BV, slab cut parallel to the (110) plane, ca. 8 Å thick, outermost vanadium exchanged for niobium by DFT-PBE -> average nearest-neighbor distance 2.139 Å, separation of the outermost nuclei along the surface normal 6.233 Å, separation between a replacement atom and the closest atom in the rest of the thin film 2.142 Å
PtS, slab cut parallel to the (101) plane, ca. 9 Å thick, outermost sulfur exchanged for selenium by DFT-PBEsol -> average nearest-neighbor distance 2.282 Å, separation of the outermost nuclei along the surface normal 7.869 Å, separation between a replacement atom and the closest atom in the rest of the thin film 2.362 Å
ZrAsBr [P3m1], sheet, 1 layer by PBE+D3(BJ) -> average nearest-neighbor distance 2.693 Å, separation of the outermost nuclei along the surface normal 3.284 Å, unit cell dimension a 3.785 Å
TiNbGe2Si2 [C2], (100) surface, 6.5 Å film by DFT-PBE -> average nearest-neighbor distance 2.594 Å, vertical distance between the film's topmost and bottommost nuclei 4.532 Å, minimum atomic pair distance r_min 2.517 Å
FeB-type NiY, (010) surface, film thickness 10.3 Å by DFT-PBE -> average nearest-neighbor distance 2.609 Å, vertical distance between the film's topmost and bottommost nuclei 8.117 Å, minimum atomic pair distance r_min 2.396 Å
ScTlSe2 [R-3m], (11-20) surface, 7.8 Å film by DFT-PBEsol -> average nearest-neighbor distance 2.713 Å, vertical distance between the film's topmost and bottommost nuclei 6.127 Å, minimum atomic pair distance r_min 2.546 Å
NiRu, slab cut parallel to the (101) plane, ~8 Å slab cut parallel to {111} of the cubic parent structure, with Cu occupying the outermost Ni sites by DFT-PBE -> average nearest-neighbor distance 2.477 Å, separation of the outermost nuclei along the surface normal 6.618 Å, separation between a replacement atom and the closest atom in the rest of the thin film 2.584 Å
ZnGeCl6 [C2], sheet, 2 layers by r²SCAN+D3(BJ) -> average nearest-neighbor distance 2.323 Å, separation of the outermost nuclei along the surface normal 8.581 Å, mean interlayer spacing ⟨d⟩ 5.885 Å
RuCoSi2 [P4/mmm], (110) surface, 4.1 Å film by DFT-PBEsol -> average nearest-neighbor distance 2.364 Å, vertical distance between the film's topmost and bottommost nuclei 2.021 Å, minimum atomic pair distance r_min 2.329 Å
arsenopyrite-type FeSSb, (010) surface, film thickness 11.7 Å by DFT-PBEsol (remark: doubtful) -> average nearest-neighbor distance 2.264 Å, vertical distance between the film's topmost and bottommost nuclei 10.58 Å, minimum atomic pair distance r_min 2.106 Å
GeN4Si2 [P21/m], (010) surface, film thickness 7.4 Å by DFT-PBEsol -> average nearest-neighbor distance 1.708 Å, vertical distance between the film's topmost and bottommost nuclei 6.521 Å, minimum atomic pair distance r_min 1.609 Å
Ta [Pm-3n], (001) surface, film thickness 3.3 Å by DFT-PBEsol -> average nearest-neighbor distance 2.540 Å, vertical distance between the film's topmost and bottommost nuclei 2.416 Å, minimum atomic pair distance r_min 2.416 Å